{"compound": "a-Ge–As–Se (27 at.% Ge, 38 at.% As and 35 at.% Se)", "method": "r2SCAN+rVV10", "remark": "a learned potential made the glass; this method failed its lab check; its conductivities tend to be low", "Allen-Feldman thermal conductivity at 300 K [W/(m K)]": 0.167, "thermal diffusivity at 300 K [mm²/s]": 0.115}
{"compound": "amorphous C60H40 at 1.737 g/cm³", "method": "r2SCAN+rVV10", "remark": "a learned potential made the glass; this method failed its lab check; its conductivities tend to be low", "Allen-Feldman thermal conductivity at 300 K [W/(m K)]": 0.954, "thermal diffusivity at 300 K [mm²/s]": 0.540}